Within r2SCAN+rVV10, NaTlTe2 (P-6m2) is found to have a formation energy of -0.51 eV per atom.

Within DFT-r2SCAN, LiScS<sub>2</sub> (R-3m) is found to have a formation energy of -2.02 eV per atom.

Within DFT-r2SCAN, YAuAl<sub>3</sub> (I4mm) is found to have a formation energy of -0.65 eV per atom.

Within DFT-r2SCAN, NaZnP (P-6m2) is found to have a formation energy of -0.52 eV per atom.

Within DFT-r2SCAN, CuInSi2SbAs3 (P1) is found to have a formation energy of -0.11 eV per atom.

AgScS<sub>2</sub> (R-3m) was studied in r2SCAN+rVV10, where its formation energy equals -1.41 eV per atom.

Within DFT-r2SCAN, calcite-type aluminum orthoborate is found to have a formation energy of -2.96 eV per atom.

Na8PdBi7Sb2 (Pmma) was studied in r2SCAN+rVV10, where its formation energy equals -0.36 eV per atom.

Ge2Sb2Te5 (P3m1) was studied in r2SCAN+D4, where its formation energy equals -0.08 eV per atom. As measured, Ge2Sb2Te5 (layered tetradymite-like, P-3m1) has a formation enthalpy of -96.16 kJ/mol (298 K, silver-saturated, extrapolated from 455-505 K, EMF of galvanic cells).

Within DFT-r2SCAN, Li<sub>10</sub>Sc<sub>3</sub>TeBr<sub>17</sub> (P2/m) is found to have a formation energy of -1.77 eV per atom.

ScB<sub>2</sub>C<sub>2</sub> (Pmc2<sub>1</sub>) was studied in DFT-r2SCAN, where its formation energy equals -0.44 eV per atom.

Within DFT-r2SCAN, CaNiIn<sub>4</sub> (Cmcm) is found to have a formation energy of -0.38 eV per atom.

Na<sub>23</sub>Ba<sub>6</sub>B<sub>30</sub> (P4/mmm) was studied in DFT-r2SCAN, where its formation energy equals -0.28 eV per atom.

Cd<sub>3</sub>ZnGe<sub>4</sub>O<sub>12</sub> (R3) was studied in DFT-r2SCAN, where its formation energy equals -1.66 eV per atom.

MgIr3B4 (P63/m) was studied in r2SCAN+rVV10, where its formation energy equals -0.33 eV per atom.

Within DFT-r2SCAN, scheelite-type lutetium orthovanadate (I4<sub>1</sub>/a) is found to have a formation energy of -3.23 eV per atom.